Calculated properties

Calculations on randomly distributed C interstitials in Co (No. 194) (6.2 for every 100 sites of the host lattice, starting from ferromagnetic order, stationary atoms, mean over transport directions) with LDA + Kubo-Greenwood on PBEsol geometries (remark: not checked against measurements; functionals differ widely on it) yield a residual resistivity of one spin channel alone (spin parallel to the starting moments) of 42 μΩ cm and a residual resistivity of one spin channel alone (spin antiparallel to the starting moments) of 74 μΩ cm.